Within r2SCAN, Ni3Ga in I4/mmm (-0.75% uniaxial strain along [110]) is found to have a ⟨v<sub>F</sub>⟩ of 1.830 10⁵ m/s, a strain energy per atom of 0.385 meV/atom and a tension-positive uniaxial stress of -1.147 GPa.